With DFT (PBEsol), we obtain for Rh₃Se₈ in R3̄ (cell and coordinates from the r²SCAN meta-GGA) a (ρ₀λ)_a, constant mean free path of 26.5 ×10⁻¹⁶ Ω m², a resistivity–mean free path product for transport along c, constant-λ approximation of 118 ×10⁻¹⁶ Ω m² and a ρ0λ from the directionally averaged conductivity in the constant-mean-free-path approximation of 35.7 ×10⁻¹⁶ Ω m².

Calculations on nitrogen at the Σ5 (001) twist grain boundary in body-centered cubic molybdenum (one segregated atom for every 0.99 nm² of boundary) with DFT (PBEsol) (remark: only its sign in r2SCAN was checked against measurements) yield a Rice-Wang change in work of separation per solute atom, solute left in its as-cleaved position (negative if embrittling) of -0.12 eV.

Calculations on an O-vacancy complex with 2 N in place of 2 neighboring O, near the interface between amorphous Al₂O₃ and the amorphous InGaZnO₄ beneath it (in the amorphous InGaZnO₄, 2.4 Å away from interface 1) with r2SCAN meta-GGA (remark: one site in one model; a nearby site is lower; a lower state of another sort isn't counted; a lower structure may be missing; the defect moves or rebonds away from this site; includes a wider rearrangement of the stack; not checked against measurements) yield a passivation energy relative to N₂ and O₂ molecular reservoirs (negative = exothermic), EF at midgap of amorphous InGaZnO₄ of 5.07 eV.

With transition-state theory on ωB97M-V//r²SCAN+rVV10, we obtain for the reaction SiH2(g) + H* → SiH3* (insertion in a surface bond) at a surface C atom at a step's edge on hydrogen-terminated 4H-SiC (0001) with bilayer-height steps (2.62 nm² simulation cell) (remark: not checked against measurements; a barrierless path may exist; a structure isn't fully relaxed) a log rate (base 10, s⁻¹ per free site) with the gas at 1 Torr as the initial state, at 1100 °C of -0.2, a log rate (base 10, s⁻¹ per free site) with the gas at 1 Torr as the initial state, at 1350 °C of 0.4 and a log rate (base 10, s⁻¹ per free site) with the gas at 1 Torr as the initial state, at 1600 °C of 0.8.

With RPBE//rev-vdW-DF2, we obtain for surface decomposition of SiH₂F* to SiHF* + H* on the Si termination of TaSi₂(101̄2) (remark: the surface itself rearranges) a forward barrier Ea,fwd, referenced to the adsorbed reactant of 0.32 eV.

With rev-vdW-DF2, we obtain for CH3F adsorbed on Mo/N-terminated β-Mo2N(001) (remark: this method missed its lab check on binding energies) a harmonic ΔG_ads at 200 °C, 10 Pa of 0.60 eV, a harmonic ΔG_ads at 300 °C, 10 Pa of 0.81 eV and a harmonic ΔG_ads at 400 °C, 10 Pa of 1.02 eV.

Calculations on vapor-phase SiF₃(NiPr₂) splitting into neutral SiF₃ and NiPr₂ fragments with ωB97M-V//ωB97X-D3(BJ) (remark: not checked against measurements) yield a bond cleavage energy at 0 K of 4.59 eV.

Calculations on SrHfO₃ with the perovskite structure ((001) film, -3% epitaxial strain, I4/mcm structure, pseudocubic cell with a ≤ b) with DFT (PBEsol) (remark: not checked against measurements; its symmetry isn't settled) yield a cell length a of 3.949 Å, a lattice parameter b of 3.949 Å, a unit-cell edge length c of 4.188 Å, a V/f.u. of 65.32 Å³ and an average cation–anion–cation bond angle between linked octahedra of 160.4 deg.

Calculations on N2 adsorbed on hydroxylated rutile SnO2(110), with 4.7 terminal OH and 4.7 bridging OH per nm² (coverage 0.78 per nm², intact) with HSE06-D3//r²SCAN+rVV10 (remark: not checked against measurements; depends on the slab's thickness) yield an Ead (negative values indicate attraction to the surface) of -0.17 eV.

With optB88-vdW//rev-vdW-DF2, we obtain for B2 on Si-terminated NbSi₂(101̄2) (remark: the same calculation in rev-vdW-DF2 missed its lab check) a formation energy relative to BH₃(g) and H₂(g) of -1.36 eV.

Calculations on Sb_Al in alpha-Al₂O₃ (direction-averaged, q = +2, n_def = 1e20 cm⁻³, carrier-phonon scattering not included) with HSE06 (partly with r²SCAN force constants) + T-matrix and Boltzmann transport (remark: the same calculation in r2SCAN missed its lab check on dopants that give free carriers; the defect's scattering is probably a little low) yield a reduction in lattice thermal conductivity at room temperature of 27 % and an increase in thermal resistivity at room temperature of 9.7 m K/kW.

With ωB97X-D3(BJ), we obtain for gaseous NbF2Cl⁻ (quartet, anion of: chlorodifluoroniobium) (remark: a ground state's spin is unsure) a center–ligand internuclear distance R(Nb–F) of 1.972 Å, a d(Nb–Cl) of 2.431 Å, an angle between the Nb–Cl and Nb–F bonds of 122 deg and a F–Nb–F angle of 115 deg.

Calculations on Cr on Hf's site in monoclinic HfO2 in P21/c (net spin 2 μB at charge 0 and 3 μB at charge -1) with HSE06 hybrid DFT (remark: such values missed their lab check) yield an emission linewidth at 0 K for electron capture by the 0 charge state of 0.62 eV.

Calculations on the Σ59 (553)[1-10] symmetric tilt grain boundary in bcc W with r2SCAN meta-GGA yield a maximum interstitial hole radius (hole center to nearest nucleus) of 2.18 Å.

With r²SCAN on HSE06 geometries, we obtain for the P_N-V_N complex in GaN (charge 0, spin 1/2, about Cs symmetry, nucleus: P with 4 Ga at 2.21 to 2.26 Å, part of the defect, 3.57 Å from the atom with the most spin) (remark: the isotropic part lacks core polarization) an isotropic hfcc a(³¹P) of -21.4 MHz and a dipolar ³¹P hyperfine coupling T (A∥ = A_iso + 2T) of -1.48 MHz.

With HSE06 hybrid DFT, we obtain for W on Pt's site in free-standing monolayer 1T-PtSe2 a favoured charge state q for EF in the middle of the gap of 0.00 e, a largest stable q (signed) of 1 e and a stable charge state, min. of -1 e.

Calculations on the gas-phase ligand exchange SiH3N(CH3)2 + AlH(CH3)2 → SiH4 + Al(N(CH3)2)(CH3)2 with ωB97M-V//ωB97X-D3(BJ) (remark: not checked against measurements) yield an enthalpic barrier at 298 K from infinitely separated reactants along the singlet reaction path of -45.8 kJ/mol.

Calculations on the gas-phase dissociative ionization e⁻ + Ge(dmamp) → Ge⁺ + dmamp + 2 e⁻ (dmamp: 1-dimethylamino-2-methyl-2-propoxo) with ωB97M-V//ωB97X-D3(BJ) (remark: not checked against measurements) yield a 0 K thermochemical limit for the reaction of 11.89 eV.

Calculations on the H₃PO₄-aided aqueous reaction of water with the SiO₂ model cluster Si(OSiH₃)(OH)F-OSiH₃ that breaks the Si–O bond (3 added explicit waters, c(etchant) = 1 mol/L, along the associative path) with LC-ωPBE-D3(BJ)/SMD//B3LYP-D4 (remark: this method missed its lab check) yield a ΔGPC relative to isolated reactants (T = 25 °C) of 26.7 kJ/mol.

Calculations on the reaction SiHCl3(g) → SiHCl2* + Cl* (dissociative adsorption) at the two atoms of one dimer (bare Si and bare Si) on strained Si₀.₂₅Ge₀.₇₅(001)-(2×1):H, lattice-matched in plane to Si (−3.0%), with the reaction site excluded from the H coverage (2.36 nm² simulation cell) with r²SCAN+rVV10 (remark: not checked against measurements; one random arrangement of the alloy) yield an E_ads before reaction (negative = bound) of -0.40 eV and a reaction energy with the separated reactants as the zero of energy, to the product of -2.42 eV.

With rev-vdW-DF2, we obtain for an ordered monolayer of the aminosilane C14H16F17NSi (O-H* + R-SiMe2(NMe2) → O-SiMe2R* + HNMe2, R = 1H,1H,2H,2H-perfluorodecyl) on α-quartz SiO₂(0001) slab with a geminal hydroxyl coverage of 9.7 OH/nm² (packing density 2.44 molecules/nm², 2 per supercell) (remark: this kind of calculation missed its lab check; such tilts were far too large) a mean θ_tilt (tail axis to surface normal) of 47 deg.

Calculations on the gas-phase reaction Al(CH3CH(CH3)O)(CH3)2 + Si(OH)3(Si(OH)3) → Al(Si(OH)3)(CH3)2 + Si(OH)3(OCH(CH3)2) (second reactant: a molecular model of an oxygen vacancy, which is an Si-Si bond; surface modeled: silica) with PW6B95-D3(BJ)//ωB97X-D3(BJ) (remark: not checked against measurements; the pair has a much lower bound form, so the molecule may stay on the site instead) yield an enthalpy change of the reaction at 298 K of 22.0 kJ/mol.

With r2SCAN meta-GGA, we obtain for polar orthorhombic HfO₂ (space group Pca2_1) with 6.25% of the cations replaced by La and 6.25% by Ta ((001) film, 0% biaxial strain, one Hf₂₈La₂Ta₂O₆₄ SQS) (remark: not checked against measurements) an a-axis lattice parameter of 5.274 Å, a lattice constant b of 5.070 Å and a cell parameter c of 5.096 Å.

With r²SCAN+rVV10, we obtain for the reaction [C4H7O]* + Ru(PhEt)(Et-chd) → [C4H7O]Ru(PhEt)* + Et-chd (Ru(PhEt)(Et-chd) = (1-ethyl-1,4-cyclohexadiene)(ethylbenzene)ruthenium) at a full inhibitor layer of butanal (bound by butanal → C4H7O* + ½ H2; 5.6 per nm²), less one molecule per cell, on bare TiN(100) (1.78 nm² cell) (remark: not checked against measurements; from a constrained structure, not a true saddle; the true top may be higher) a transition-state energy relative to the separated reactants of 2.10 eV and an ETS − EIS, with the adsorbed state as initial state (IS) of 2.86 eV.